DFT results

PBEsol on HSE06 geometries run on anatase TiO₂ [I4₁/amd, No. 141], Fe-on-Ti substitution (Fe_Ti), charge +2, spin 2, about Cs symmetry, nucleus: Ti with 6 O at 1.89 to 2.03 Å, 3.02 Å from the atom with the most spin (remark: not checked against measurements; a lower, rearranged state exists; the sign means little, as η is near 1) finished: quadrupole coupling eQVzz/h of ⁴⁷Ti = -7.53 MHz